{"compound": "cubic perovskite MgTlF₃", "system": "at 8 GPa", "method": "LDA", "atomic volume [Å3/atom]": 11.9}
{"compound": "trigonal Mg₄Zn₄S₇Se", "space_group": "No. 156", "method": "PET-OMat-S (machine-learned potential)", "atomic volume [Å3/atom]": 22.1}
{"compound": "YScGe2O7", "space_group": "C2", "method": "HSE06", "calculated band gap [eV]": 6.02}
{"compound": "cubic TiIrMgAl", "space_group": "No. 216", "system": "on the lattice of TiIrZnAl", "method": "GW (G0W0@r²SCAN)", "calculated minimum direct band gap [eV]": 1.724}
{"compound": "ScInAl2N4", "space_group": "R-3m", "system": "at 5 GPa", "method": "PBEsol", "remark": "doubtful: the k-mesh, or the interpolation on it, may be too coarse", "lattice thermal conductivity at 300 K, averaged over x, y and z [W/m-K]": 14.28, "κL along the c axis at 300 K [W/m-K]": 8.646, "lattice thermal conductivity (κxx + κyy + κzz)/3 at 300 K with one isotope per element [W/m-K]": 14.29}
{"compound": "monoclinic LuHOSe", "space_group": "No. 11", "method": "BLYP", "mean electronic dielectric constant ε∞": 5.518, "static refractive index n(0) averaged over directions": 2.349}
{"compound": "Ge5Sn", "space_group": "I-4m2", "method": "r²SCAN", "calculated band gap [eV]": 0.00}
{"compound": "tetragonal Ti₂C", "space_group": "No. 136", "system": "on the lattice of Zr2C", "method": "LDA", "electronic density of states near the Fermi level (within about 0.2 eV) [states/eV per atom]": 0.895}
{"compound": "Nb2IrZn", "space_group": "P4/mmm", "method": "HSE06", "calculated band gap [eV]": 0.00}
{"compound": "tetragonal CaInAlTe₄", "space_group": "No. 125", "method": "r²SCAN+D4", "remark": "doubtful", "static dielectric constant": 13.6}
{"compound": "tetragonal Ga₂SiTe", "space_group": "No. 122", "system": "+2% uniaxial strain along [001]", "method": "PBEsol+D3", "strain energy per atom [meV/atom]": 1.976, "uniaxial stress σ (positive in tension) [GPa]": 1.291}
{"compound": "rhombohedral Sr₂Ir₃Ge", "space_group": "No. 166", "method": "rMS-RPBEl", "electronic density of states near the Fermi level (within about 0.2 eV) [states/eV per atom]": 0.704}
{"compound": "γ-TiAl", "space_group": "P4/mmm", "method": "PBEsol", "vt (polycrystal) [km s⁻¹]": 4.244, "Debye temperature from elastic constants [K]": 559.7}
{"compound": "hexagonal HfCuSn", "space_group": "No. 186", "system": "-2% uniaxial strain along [1-100]", "method": "r²SCAN", "lowest ω_opt(Γ) (< 0 if imaginary) [cm⁻¹]": 93.85}
{"compound": "Ca4CoCuAg2N2", "space_group": "I4/mmm", "system": "on the lattice of Sr4CoCuAg2N2", "method": "HSE06", "electronic density of states near the Fermi level (within about 0.2 eV) [states/eV per atom]": 0.387, "spin polarization ratio near the Fermi energy [%]": -22.03, "maximum local spin moment [μB]": 1.873}
{"compound": "B19 MoPt", "method": "HISS", "remark": "without LO-TO splitting", "ω_max(Γ) [cm⁻¹]": 239}